Computed values

PBE+D3(BJ) run on GeN6Si2Zn3 (space group P31m, #157), substitutional aluminum impurity at the silicon site, 1/6 substitution (remark: doubtful) finished: net spin moment of the cell = 0.056 μB, largest spin moment on one atom = 0.011 μB
GGA-PBEsol run on Ba3O9Ti2Zr (space group Cmm2, #35), neutral oxygen monovacancy (next to 1 Ti and 1 Zr), simulation box of 30 atoms (remark: doubtful: the moment doesn't fit the electron count, so bands are partly filled on this k-mesh) finished: net spin moment of the cell = 1.105 μB, largest spin moment on one atom = 0.171 μB
GGA-PBEsol run on fluorite-type strontium chloride, neutral hydrogen at an interstitial site, simulation box of 24 atoms finished: net spin moment of the cell = 1 μB, largest spin moment on one atom = 0.796 μB
GGA-PBEsol run on AlAs6Ga2In3 (space group P3m1, #156), neutral indium monovacancy (site 3 of 3), simulation box of 36 atoms (remark: doubtful) finished: net spin moment of the cell = 0.215 μB, largest spin moment on one atom = 0.031 μB